Calculated properties

Zn on Si's site near the interface of amorphous SiO2 on amorphous InGaZnO4 (model 2) (1.6 Å deep in the a-SiO2 layer measured from interface 2, bonded to 4 O) was studied in DFT (r2SCAN) (remark: one site in one model; a metastable level in HSE06; includes a wider rearrangement of the stack; not converged with the cell's size; the same calculation in HSE06 missed its lab check), where its E_t − E_v (0/-1), a-InGaZnO4 equals 0.67 eV and its E_t − E_v (-1/-2), a-InGaZnO4 equals 0.04 eV. Within TASK, oxygen vacancy with 2 incorporated fluorine atoms near the interface of amorphous Al2O3 on amorphous InGaZnO4 (0.7 Å from interface 2 on the amorphous InGaZnO4 side) (remark: one site in one model; a metastable level in HSE06; involves a charge at which the stack's own anions bond to each other; the same calculation in HSE06 missed its lab check) is found to have an E_t − E_v (+2/+1), a-InGaZnO4 of 0.11 eV. oxygen vacancy with incorporated sulfur near the interface between amorphous HfO2 and the amorphous InGaZnO4 beneath it (0.0 Å from interface 1 on the amorphous HfO2 side) was studied in HISS (remark: one site in one model; a metastable level in HSE06; the glass itself may hold the carrier; includes a wider rearrangement of the stack; the same calculation in HSE06 missed its lab check), where its E_t − E_v (+2/+1), a-InGaZnO4 equals 2.68 eV and its E_t − E_v (+1/0), a-InGaZnO4 equals 2.58 eV.